## Si2N2O (Cmc21), oxygen divacancy, charge -1, spin 1/2, about Cs symmetry
DD-PBE0 on HSE06 geometries results
combined contribution of all nitrogen atoms to the net spin magnetisation: 0.26 electrons
combined contribution of all oxygen atoms to the net spin magnetisation: 0.03 electrons
combined contribution of all silicon atoms to the net spin magnetisation: 0.72 electrons

## m-ZrO2, interstitial N, charge +2, spin 1/2, about C1 symmetry
HSE06 results
combined contribution of all nitrogen atoms to the net spin magnetisation: 0.67 electrons
combined contribution of all oxygen atoms to the net spin magnetisation: 0.32 electrons
combined contribution of all zirconium atoms to the net spin magnetisation: 0.01 electrons

## beta-Si3N4 (P63/m), Zr on Si's site, charge -1, spin 1/2, about Cs symmetry
DD-PBE0 on HSE06 geometries results
combined contribution of all nitrogen atoms to the net spin magnetisation: 0.27 electrons
combined contribution of all silicon atoms to the net spin magnetisation: 0.24 electrons
combined contribution of all zirconium atoms to the net spin magnetisation: 0.49 electrons

## diamond cubic Si, substitutional N, charge 0, spin 1/2, about C3v symmetry
DD-PBE0 on HSE06 geometries results
combined contribution of all nitrogen atoms to the net spin magnetisation: 0.07 electrons
combined contribution of all silicon atoms to the net spin magnetisation: 0.93 electrons

## zircon (ZrSiO4), N incorporated on the O sublattice, charge 0, spin 1/2, about Cs symmetry
r2SCAN on HSE06 geometries results
combined contribution of all nitrogen atoms to the net spin magnetisation: 0.85 electrons
combined contribution of all oxygen atoms to the net spin magnetisation: 0.16 electrons
combined contribution of all silicon atoms to the net spin magnetisation: 0.01 electrons
combined contribution of all zirconium atoms to the net spin magnetisation: -0.02 electrons

## alpha-quartz SiO2 (P3221), N on O's site next to N on O's site, charge +1, spin 1/2, about C1 symmetry
r2SCAN on HSE06 geometries results
combined contribution of all nitrogen atoms to the net spin magnetisation: 0.90 electrons
combined contribution of all oxygen atoms to the net spin magnetisation: 0.08 electrons
combined contribution of all silicon atoms to the net spin magnetisation: 0.02 electrons

## anatase TiO2, N incorporated on the O sublattice, charge +2, spin 1/2, about Cs symmetry
r2SCAN on HSE06 geometries results
remark: this charge is never the stable one
combined contribution of all nitrogen atoms to the net spin magnetisation: 0.71 electrons
combined contribution of all oxygen atoms to the net spin magnetisation: 0.32 electrons
combined contribution of all titanium atoms to the net spin magnetisation: -0.03 electrons